DFT-PBEsol run on Cl4 Ga2 Hg1 Pb1 in C2/m, monoclinic finished: lowest zone-center optical phonon frequency (negative if imaginary) = -26.24 cm^-1
DFT-PBEsol run on scandium(III) selenide in Immm, orthorhombic, +0.5% [010] uniaxial strain finished: lowest zone-center optical phonon frequency (negative if imaginary) = 69.83 cm^-1
r2SCAN+D4 run on Cl1 H1 O1 Th1 in R-3m, rhombohedral finished: lowest zone-center optical phonon frequency (negative if imaginary) = 65.55 cm^-1, relative permittivity εr (electronic contribution, averaged over directions) = 4.198, polarization-averaged long-wavelength refractive index = 2.049, ne − no = -0.243
PET-OMAD-S+D3(BJ) (machine-learned potential) run on Cd1 O6 S1 Ti1 in P312, trigonal finished: lowest zone-center optical phonon frequency (negative if imaginary) = 71.36 cm^-1